With DFT-PBEsol, we obtain for Ca-Sn co-doped wurtzite GaN with 16.7% Ca and 16.7% Sn on the cation sites (stress-free, one quasi-random Ga32Ca8Sn8N48 cell) (remark: not checked against measurements; the gap is narrow, which makes responses unsure) a thickness-mode electromechanical coupling coefficient kt² of 3.9 %.

Calculations on wurtzite AlN with Ca on 8.33% of the cation sites and Si on 8.33% of the cation sites ((0001) film at +1% biaxial strain, one quasi-random Al40Ca4Si4N48 cell) with DFT-r2SCAN (remark: the same calculation in r2SCAN+rVV10 missed its lab check) yield a thickness-mode electromechanical coupling coefficient kt² of 9.1 %.